Computed values

| crystal | symmetry | case | method | remark | result |
|---|---|---|---|---|---|
| AgCd2GaS4 | Pmn21 | Bi substituting for S (site 3 of 3), 1 in 16 | vdW-DF-cx | doubtful: differences from other cells or methods may come from unequal k-meshes, smearings or other settings | max. atomic spin moment m_s 0.480 μB |
| ScSnTe | P4/nmm, No. 129 | - | mBEEF | - | density of states N(E) averaged over approximately E_F ± 0.4 eV 0.445 states/eV per atom |